DFT-PBE run on Ni3Zn [Pm-3m] finished: volume = 11.4 Å^3/atom
PET-OMat-S (machine-learned potential) run on Cd₃SnS₄ [No. 65] finished: lowest q = 0 optical phonon frequency ν_opt (minus sign if imaginary) = 31.07 1/cm
DFT (LDA) run on beta-Si₃N₄ finished: theoretical energy gap = 4.15 eV; vs experiment: Si3N4 (amorphous): band gap = 5.0 eV (298 K)
MACE-MPA-0 (machine-learned potential) run on ordered In₀.₅Al₁.₅S₃ [No. 8] finished: polycrystalline shear modulus in the Voigt-Reuss-Hill approximation = 29.99 GPa, VRH Young's modulus = 78.88 GPa, ν_H = 0.315, v_L (polycrystal) = 5.957 km/s, transverse wave speed c_T in a polycrystalline solid = 3.095 km/s, Debye temperature from elastic constants = 376.3 K
DFT-r2SCAN run on SnZr₂CGe₂ [No. 119], (001) in-plane biaxial strain of -4.5% finished: a = 3.846 Å, c lattice constant = 18.75 Å, crystal density = 5.491 g/cm3, average nearest-neighbor distance = 2.383 Å, shortest Ge–X distance (X in the first shell) = 2.597 Å, longest Ge bond length in the first coordination shell = 2.730 Å
RPBE run on InGaAlP₃ [No. 8], [010] axis strained by -4.5%, remaining dimensions unchanged finished: electron effective mass m* = 0.34 m_e
DFT-PBEsol run on HfSiC₂ [No. 186], uniaxial [112̄0] strain of +1.5% finished: energy difference ΔE with respect to the unstrained lattice = 1.917 meV/atom, uniaxial stress (+ tensile, − compressive) = 3.162 GPa
PBE+D3(BJ) run on CuSnO₂ [No. 74] (remark: not the ground state) finished: crystal density = 5.322 g/cm3, average nearest-neighbor distance = 2.025 Å, a = 5.375 Å, unit-cell parameter b = 5.467 Å, c lattice constant = 9.100 Å, average of the 4 shortest interatomic distances from the Cu site = 1.951 Å
DFT-r2SCAN run on MgWO₄ [No. 141] finished: electron effective mass m* = 1.67 m_e
DFT (LDA) run on Sr2TiMnO6 [Fm-3m], -1.2% biaxial strain in the (001) plane (remark: doubtful: the cell may not be fully relaxed) finished: average nearest-neighbor distance = 2.020 Å, shortest Ti–X distance (X in the first shell) = 1.906 Å, longest Ti bond length in the first coordination shell = 1.948 Å, (001) out-of-plane strain = 0.807 %
DFT-PBEsol run on La₂YAlO₆ [No. 148] (remark: doubtful) finished: electron effective mass m* = 2.55 m_e
DFT-PBEsol run on A15 V₃Ga [No. 223], without spin polarization finished: DOS within ~0.2 eV of E_F = 1.854 states/eV per atom, energy difference E − E_FM (reference initialized as FM) = 0.00 meV per V atom
DFT-PBE run on RhCd2 [P4/mmm], +1.6% biaxial strain in the (001) plane, other dimensions held finished: DOS within ~0.2 eV of E_F = 0.376 states/eV per atom, mean Fermi speed = 7.146 10⁵ m/s
DFT (LDA) run on HfCrN2 [P-3m1] finished: net magnetization = 0.57 μB per atom
RPBE run on Sc₅AlN₆ [No. 157] finished: electron effective mass m* = 0.48 m_e
DFT (LDA) run on CsLuNiO₃ [No. 44] finished: crystal density = 8.300 g/cm3, average nearest-neighbor distance = 2.037 Å, a = 3.603 Å, unit-cell parameter b = 3.825 Å, c lattice constant = 12.04 Å, average of the 4 shortest interatomic distances from the Ni site = 1.976 Å